monoclinic InGaAl₂N₄ in C2/m by r2SCAN+rVV10 -> mean electron mass 0.35 electron masses
NaGaS2 in I-42d, on the lattice of AgGaS2 by DFT (PBEsol) -> mean electron mass 0.31 electron masses